Simulation summary

formula; case; theory; remark; molar enthalpy of reaction, Δ_rH_m, at 298 K [kJ/mol]
gas-phase reaction La(acac)3 + H2O → La(OH)(acac)2 + Hacac; acac: acetylacetonato; ωB97M(2)//PBE0-D3(BJ); not checked against measurements; 85.3